Task: estimate the rev-vdW-DF2 result for c-CCCH(O)CHCH/Ru(10-11) (remark: this method missed its lab check).
Answer: formation energy (gas-phase references: H₂O, CH₄, H₂) 5.35 eV

Task: estimate the RPBE//rev-vdW-DF2 result for MoBr adsorbed on the Mo (321) facet (remark: the same calculation in rev-vdW-DF2 missed its lab check; some starts fell apart, so it may be short-lived).
Answer: formation energy relative to Mo(s), HBr(g) and H₂(g) -1.65 eV

Task: estimate the DD-PBE0 result for fluorine incorporated in place of oxygen in an amorphous InGaZnO₄ network quenched at 3 kelvin per picosecond (at an O site originally bonded to Zn at 1.97 Å, In at 2.10 Å, In at 2.27 Å, In at 2.45 Å, Fermi level at the conduction band minimum, against ½F2 and ½O2) (remark: a learned potential made the glass; not checked against measurements; one site in one model).
Answer: defect formation energy, q = +1 -0.90 eV